Computed values

* HoPd2Si2 [I4/mmm], (100) surface, 4.1 Å film: GGA-PBEsol net magnetic moment μ 0.70 μB per atom
* alpha-cristobalite SiO₂ [P4₁2₁2, no. 92], Pt atom occupying a Si lattice site, sublattice concentration 1/8: TASK net magnetic moment of the simulation cell (spin only) 2 Bohr magnetons, largest local magnetic moment (spin contribution) 0.989 Bohr magnetons